Simulation summary

| crystal | space group | method | remark | formation energy [eV/atom] |
|---|---|---|---|---|
| ordered LiSn1.5Ge0.5Te3 | C2/m, #12 | SOGGA | doubtful: it includes the strain energy of another functional's geometry | -0.39 |
| Ag5Sn | Amm2, #38 | optB86b-vdW | doubtful: it includes the strain energy of another functional's geometry | 0.01 |